Task: estimate the harmonic transition-state theory on RPBE//rev-vdW-DF2 result for the reaction Mo(CH3C(CH2)(CH3)N)((CH3)3CN)* → Mo((CH3)3CN)* + CH3C(CH2)(CH3)N* on Si-terminated hexagonal MoSi2(10-11) (remark: the saddle has no imaginary mode on a rigid slab).
Answer: log10 of the forward rate constant in s⁻¹ (200 °C) 2.0, log10 of the forward rate constant in s⁻¹ (300 °C) 3.9, log10 of the forward rate constant in s⁻¹ (400 °C) 5.3 and log10 of the backward rate constant in s⁻¹ (300 °C, per site at unit coverages) 2.3

Q: What does harmonic transition-state theory on optB88-vdW//rev-vdW-DF2 give for the CHC* + O* → C2* + OH* step on the (111) surface of Mo (remark: the same calculation in rev-vdW-DF2 missed its lab check on barriers)?
A: The log10 of the forward rate constant in s⁻¹ (200 °C, per site at unit coverages) is 3.4, the log10 of the forward rate constant in s⁻¹ (300 °C, per site at unit coverages) is 5.1, the log10 of the forward rate constant in s⁻¹ (400 °C, per site at unit coverages) is 6.2 and the log10 of the backward rate constant in s⁻¹ (300 °C, per site at unit coverages) is 7.2.